Compound & Symmetry & System & Theory & Remark & Result \\
\hline
SnSi$_{4}$Ge$_{4}$C & Cm & - & HSE06 & - & alloy formation enthalpy from the Cm parent compounds SnSi$_{8}$C and SnGe$_{8}$C -14.92 meV per atom \\
Hg$_{2}$Mg$_{3}$STe$_{3}$Se & Pm & - & GGA-PBEsol & - & mean atomic volume 30.3 Å³/atom \\
CrGeO$_{4}$ & I4$_{1}$md & point defect $\mathrm{v_{Ge}}^{0}$, 36-atom host supercell, chemical potentials taken from the elemental phases & MS1 & doubtful: it includes the strain energy of another functional's geometry & E$_{f}$ 8.60 eV \\
Ta$_{3}$Ir$_{4}$Al & P4/mmm & - & r²SCAN & - & unit-cell edge length a 2.887 Å; c 14.67 Å; mass per unit volume 18.18 g/cm3; mean distance to the closest neighbouring atom 2.714 Å; mean separation ⟨d⟩ between iridium and its 13 closest neighbors 2.847 Å \\
Sn2Si7C & R3m & - & r²SCAN & - & unit-cell edge length a 3.867 Å; c 47.82 Å \\
Ta$_{2}$Si & I4/mcm & point defect $\mathrm{Pt_{Si}}$, 1/8 substitution & r²SCAN & - & unit-cell edge length a 6.215 Å; c 5.044 Å; mean distance between the dopant and its 10 nearest neighbours 2.650 Å; ΔV/V (per-atom volumes) 1.412 % \\
Cr$_{4}$AuGeC$_{2}$ & P$\bar{6}$m2 & - & r²SCAN & doubtful: it includes the strain energy of another functional's geometry & ΔH$_{f}$ 0.13 eV/atom \\
La$_{2}$AgCu$_{3}$Al$_{4}$ & P$\bar{4}$m2 & point defect $\mathrm{v_{Al}}^{0}$ (site 3 of 3), supercell of 30 atoms & r²SCAN & - & electronic DOS in a window of about ±0.4 eV centered on the Fermi energy 0.592 states/eV per atom \\
CrIr & Cmmm & (100) surface, 5.7 Å film & GGA-PBEsol & - & calculated band gap E$_{g}$ 0.00 eV \\
Zr$_{4}$MoIr$_{3}$ & I4/mmm & - & LDA & - & electronic DOS in a window of about ±0.4 eV centered on the Fermi energy 0.528 states/eV per atom \\
Ca$_{3}$Cu$_{4}$Si$_{2}$ & C2/m & (010) surface plane, slab thickness = 4.0 Å & GGA-PBEsol & - & electronic DOS in a window of about ±0.2 eV centered on the Fermi energy 0.591 states/eV per atom \\
ScAu2Zn2Ga & P-3m1 & (11-20) surface, 8.9 Å film & GGA-PBEsol & - & electronic DOS in a window of about ±0.2 eV centered on the Fermi energy 0.411 states/eV per atom \\
Ta$_{5}$W$_{4}$ & I4/mmm & (110) surface plane, slab thickness = 13.7 Å & GGA-PBEsol & - & calculated band gap E$_{g}$ 0.00 eV \\
NaLiSiH$_{6}$ & P312 & point defect $\mathrm{Na_{Si}}^{0}$, 72-atom host supercell, chemical potentials taken from the elemental phases & PBEsol+D3(BJ) & doubtful: it includes the strain energy of another functional's geometry & E$_{f}$ 5.68 eV \\
Ru4IrNiAl6 & P4mm & neutral Ru vacancy (site 3 of 4), 48-atom cell, from the pure elements & vdW-DF-cx & doubtful: it includes the strain energy of another functional's geometry & E$_{f}$ 1.47 eV \\
InAl3AsSb3 & Pm & neutral In vacancy, 32-atom cell, from the pure elements & LDA & doubtful: it includes the strain energy of another functional's geometry & E$_{f}$ 2.49 eV \\
YHOS & P21/m & (010) surface, 7.7 Å film & GGA-PBEsol & - & γ$_{surf}$ 0.76 J/m^2 \\
CsHF & C2/m & - & DD-RSH-CAM & - & calculated largest gap near E$_{F}$ 10.99 eV; calculated occupied-unoccupied gap 10.99 eV \\
CuBC4N4 & P-43m & Br substituting for N, 1 in 16 & HSE06 & - & calculated largest gap near E$_{F}$ 2.330 eV; calculated occupied-unoccupied gap 2.330 eV \\
HfTi4NbN6 & Pm & Pb substituting for Ti (site 4 of 4), 1 in 8 & HSE03 & - & electronic DOS in a window of about ±0.4 eV centered on the Fermi energy 0.281 states/eV per atom \\
La8CuSn2 & P-1 & (010) surface, 6.4 Å film & r²SCAN & - & γ$_{surf}$ 0.85 J/m^2 \\
Ti$_{5}$RhCo$_{4}$ & P4/mmm & - & GGA-PBEsol & doubtful & magnetic moment per atom 0.27 μ_B/atom \\
ZrMnZn4 & F-43m & - & r²SCAN & - & electronic DOS in a window of about ±0.4 eV centered on the Fermi energy 0.514 states/eV per atom; spin polarization around the Fermi energy -42.70 %; max. atomic spin moment m$_{s}$ 3.416 Bohr magnetons \\
Au$_{4}$Ag$_{5}$InSn$_{2}$ & P3m1 & - & r²SCAN & - & unit-cell edge length a 3.069 Å; c 28.40 Å \\